Simulation summary

Calculations on Pb2Si5C (Cmm2) with GGA-PBEsol yield a N(E) within ~0.2 eV of EF of 0.309 states/eV per atom. Calculations on vanadium selenide (V3Se2) (I4/mmm, no. 139) with DFT-LDA yield a ΔHf of -0.57 eV per atom. With r²SCAN, we obtain for ordered La3As1.5P0.5 (Cm, no. 8) (+1% uniaxial strain along [100]) a maximum first-shell bond length around phosphorus of 3.052 angstrom. Calculations on tetragonal diplatinum silicide (+2.4% biaxial strain in the (100) plane, other dimensions held) with r²SCAN (remark: without LO-TO splitting) yield a highest optical phonon frequency at Γ of 295 1/cm. Calculations on wurtzite ZnS (P63mc) (+2% biaxial strain in the (10-10) plane, other dimensions held) with r²SCAN yield a ⟨dNN⟩ of 2.356 angstrom, a shortest Zn nearest-neighbour distance of 2.356 angstrom and a maximum first-shell bond length around zinc of 2.377 angstrom. With GGA-PBEsol, we obtain for calcium cadmium tin nitride (Ca2CdSnN) (P4/mmm, no. 123) a lowest zone-center optical phonon frequency (negative if imaginary) of 57.92 1/cm. With HSE, we obtain for GaAl3N2As2 (Cmm2) a calculated energy gap of 0.00 eV. With SCAN0, we obtain for Sr3Ag2Mg2P4 (P-3m1) a calculated minimum vertical band gap of 2.288 eV. With MACE-MPA-0 (machine-learned potential), we obtain for ordered Ba0.5Sr0.5Li2 (Immm, no. 71) a ΔHf of 0.06 eV per atom. With HSE, we obtain for K3F2Br (Immm, no. 71) (+4.5% uniaxial strain along [100]) a calculated minimum vertical band gap of 5.794 eV, an energy relative to the unstrained structure of 3.175 meV atom⁻¹ and a uniaxial stress (+ tensile, − compressive) of 0.848 GPa. With GGA-PBEsol, we obtain for ordered Sn0.5Ge0.5S0.5Te0.5 (Pm, no. 6) (+0.5% biaxial strain in the (100) plane) a volume per atom of 27.2 A^3/atom. Calculations on ordered Cd0.5Zn1.5GeO4 (R-3m, no. 166) with AM05 (remark: doubtful: it includes the strain energy of another functional's geometry) yield a ΔHf of -1.40 eV per atom. Calculations on ordered TaW0.5Mo0.5 (P4mm, no. 99) with HSE yield a lowest zone-center optical phonon frequency (negative if imaginary) of 121.8 1/cm. With LAK, we obtain for indium titanium aluminum antimonide (InTiAl2Sb4) (I-4, no. 82) a calculated energy gap of 0.00 eV. With r²SCAN, we obtain for ordered Rb0.5Na0.5SbS2 (C2, no. 5) a directionally averaged hole effective mass (harmonic mean) of 0.861 m_0. Calculations on stibnite antimony sulfide (Pnma, no. 62) (-1% uniaxial strain along [001]) with PBEsol0 yield a calculated energy gap of 2.58 eV. Experiment gives unstrained Sb2S3 (stibnite, Pnma) a band gap of 1.72 eV.